Simulation summary

DD-RSH-CAM gives an Er atom occupying a Hf lattice site in ordered Hf0.5Zr0.5O2 (Cmmm) (remark: a lower state may be missing; this method missed its lab check on levels) an emission width at 300 K (electron capture at charge 0) of 0.76 eV.

HSE06 on r2SCAN geometries predicts that a Ga atom (bonded to 4 O at 1.82 to 1.91 Å) in non-crystalline In-Ga oxide of metal composition In:Ga = 1:5 (defect-free, quenched sample 2) (remark: such values missed their lab check; a learned potential made the glass) has a quadrupole coupling C_Q of ⁷¹Ga of 13.8 MHz.